First-principles data

| compound | symmetry | method | result |
|---|---|---|---|
| tetragonal Fr1 Hg1 Li1 S2 | #119 | PBEsol | elastic stiffness constant C13 17.53 GPa; elastic stiffness constant C33 41.77 GPa; elastic stiffness constant C44 14.99 GPa; median optical excitation energy 5.420 eV; ν_VRH 0.253; polycrystalline P-wave velocity 2.821 km s⁻¹ |
| rhombohedral As1 I1 Sr2 | #166 | r²SCAN | elastic stiffness constant C13 16.63 GPa; elastic stiffness constant C33 44.10 GPa; elastic stiffness constant C44 17.26 GPa; ν_VRH 0.238; polycrystalline P-wave velocity 3.522 km s⁻¹; polycrystalline transverse sound velocity 2.066 km s⁻¹ |